{"formula": "Y-In-Sn compound Y2InSn2", "sg": "P4/mbm, no. 127", "case": "(100) surface plane, t_film = 7.7 Å", "xc": "PET-OMat-S (machine-learned potential)", "surface formation energy [J m-2]": 0.69}
{"formula": "Ir6Zn5Ge", "sg": "Cmmm", "case": "(010) surface, 6.4 Å film", "xc": "PBEsol", "surface formation energy [J m-2]": 2.06}
{"formula": "Ca-Ag-Ga compound CaAg3Ga3", "sg": "P21/m, no. 11", "case": "(010) surface plane, t_film = 8.7 Å", "xc": "HSE06", "remark": "doubtful: it includes the strain energy of another functional's geometry", "surface formation energy [J m-2]": 0.75}
{"formula": "Mn-Cu-In compound MnCu4In", "sg": "P63mc, no. 186", "case": "(10-10) surface plane, t_film = 8.4 Å", "xc": "HSE12", "remark": "doubtful: it includes the strain energy of another functional's geometry", "surface formation energy [J m-2]": 1.32}
{"formula": "Ta-Fe-Rh-Zn compound TaFeRhZn", "sg": "F-43m, no. 216", "case": "(110) surface plane, t_film = 8.5 Å", "xc": "r2SCAN", "surface formation energy [J m-2]": 2.18}
{"formula": "Ti-Mo compound Ti3Mo2", "sg": "R-3m, no. 166", "case": "(0001) surface plane, t_film = 4.6 Å", "xc": "r2SCAN+SOC", "surface formation energy [J m-2]": 2.32}
{"formula": "Mg2CuInS4", "sg": "I-42m", "case": "(100) surface, 5.6 Å film", "xc": "r2SCAN", "surface formation energy [J m-2]": 1.13}
{"formula": "NpTe", "sg": "Pm-3m", "case": "(110) surface, 7.8 Å film", "xc": "PBEsol", "surface formation energy [J m-2]": 0.81}
{"formula": "sodium oxide (NaO3)", "sg": "Imm2, no. 44", "case": "(010) surface plane, t_film = 13.5 Å", "xc": "vdW-DF", "remark": "doubtful: it includes the strain energy of another functional's geometry", "surface formation energy [J m-2]": 0.69}
{"formula": "Mg5Hf3", "sg": "P4/mmm", "case": "(110) surface, 11.0 Å film", "xc": "PBEsol", "surface formation energy [J m-2]": 1.23}
{"formula": "IrPdZnSn", "sg": "I-4m2", "case": "(100) surface, 10.3 Å film", "xc": "HSE06", "remark": "doubtful: it includes the strain energy of another functional's geometry", "surface formation energy [J m-2]": 1.24}
{"formula": "CrAg8", "sg": "I4/mmm", "case": "(001) surface, 8.1 Å film", "xc": "PET-OMat-S (machine-learned potential)", "surface formation energy [J m-2]": 0.86}
{"formula": "NiZrGe half-Heusler(110) surface", "case": "t_film = 8.2 Å", "xc": "r2SCAN+rVV10", "surface formation energy [J m-2]": 2.50}
{"formula": "Ti-Nb compound Ti4Nb3", "sg": "I4/mmm, no. 139", "case": "(110) surface plane, t_film = 11.5 Å", "xc": "MACE-MPA-0 (machine-learned potential)", "surface formation energy [J m-2]": 1.81}
{"formula": "Mg-Y-Rh compound MgY2Rh3", "sg": "P-3m1, no. 164", "case": "(10-10) surface plane, t_film = 4.0 Å", "xc": "PBEsol", "surface formation energy [J m-2]": 1.62}
{"formula": "calcium aluminum silicide (Ca3Al2Si2)", "sg": "Immm, no. 71", "case": "(010) surface plane, t_film = 11.1 Å", "xc": "LDA", "remark": "doubtful: it includes the strain energy of another functional's geometry", "surface formation energy [J m-2]": 1.05}
{"formula": "beryllium mercury sulfide (BeHgS2)", "sg": "Pmn21, no. 31", "case": "(010) surface plane, t_film = 15.3 Å", "xc": "r2SCAN", "surface formation energy [J m-2]": 0.34}
{"formula": "U2PN2(11-20) surface", "sg": "P-3m1, no. 164", "case": "t_film = 7.5 Å", "xc": "PBEsol", "surface formation energy [J m-2]": 1.76}
{"formula": "W-Rh compound WRh8", "sg": "I4/mmm, no. 139", "case": "(100) surface plane, t_film = 8.1 Å", "xc": "PET-OMAD-S (machine-learned potential)", "surface formation energy [J m-2]": 2.68}
{"formula": "Pd-Zn-Al compound Pd2Zn3Al2", "sg": "C2/m, no. 12", "case": "(100) surface plane, t_film = 8.7 Å", "xc": "PET-OMat-S (machine-learned potential)", "surface formation energy [J m-2]": 1.21}
{"formula": "Pd-Au-Ag-Cu compound Pd2Au2AgCu2", "sg": "C2/m, no. 12", "case": "(001) surface plane, t_film = 5.9 Å", "xc": "r2SCAN", "surface formation energy [J m-2]": 1.46}
{"formula": "sodium aluminum selenide (NaAlSe2)", "sg": "I-42d, no. 122", "case": "(110) surface plane, t_film = 9.4 Å", "xc": "r2SCAN", "surface formation energy [J m-2]": 0.46}
{"formula": "Mg-Ag-In compound MgAg2In", "sg": "Fm-3m, no. 225", "case": "(110) surface plane, t_film = 4.7 Å", "xc": "MS-B86bl", "remark": "doubtful: it includes the strain energy of another functional's geometry", "surface formation energy [J m-2]": 0.69}
{"formula": "VCsSSe2(010) surface", "sg": "P-1, no. 2", "case": "t_film = 13.1 Å", "xc": "r2SCAN+rVV10", "remark": "doubtful: it includes the strain energy of another functional's geometry", "surface formation energy [J m-2]": 0.40}
{"formula": "CoPTe(010) surface", "sg": "Pca21, no. 29", "case": "t_film = 5.8 Å", "xc": "PBEsol", "surface formation energy [J m-2]": 0.77}
{"formula": "Ag-Pd-Sn compound Ag2PdSn", "sg": "P-6m2, no. 187", "case": "(11-20) surface plane, t_film = 6.0 Å", "xc": "PBEsol", "surface formation energy [J m-2]": 0.79}
{"formula": "Ti-Rh-Au compound Ti3Rh4Au", "sg": "R-3m, no. 166", "case": "(10-10) surface plane, t_film = 5.0 Å", "xc": "r2SCAN", "surface formation energy [J m-2]": 2.00}
{"formula": "Sc-Cu-Al compound Sc3Cu2Al", "sg": "P4/mmm, no. 123", "case": "(101) surface plane, t_film = 6.1 Å", "xc": "HSE06", "remark": "doubtful: it includes the strain energy of another functional's geometry", "surface formation energy [J m-2]": 1.57}
{"formula": "rubidium tin chloride (RbSnCl3)", "sg": "P21/m, no. 11", "case": "(100) surface plane, t_film = 16.5 Å", "xc": "r2SCAN", "surface formation energy [J m-2]": 0.13}
{"formula": "Ti3Sb", "sg": "I4/mcm", "case": "(100) surface, 10.4 Å film", "xc": "PBEsol", "surface formation energy [J m-2]": 1.59}
{"formula": "Pd-Ag-Ga compound Pd2AgGa", "sg": "P4/mmm, no. 123", "case": "(110) surface plane, t_film = 6.2 Å", "xc": "PET-OMat-S (machine-learned potential)", "surface formation energy [J m-2]": 0.99}
{"formula": "CdO", "sg": "P63/mmc", "case": "(0001) surface, 4.7 Å film", "xc": "WC", "remark": "doubtful: it includes the strain energy of another functional's geometry", "surface formation energy [J m-2]": 0.55, "measured": "CdO (Fm-3m): mean surface energy 0.5 J/m² (rough surface enthalpy from heat of dissolution of powder, heat of solution calorimetry)"}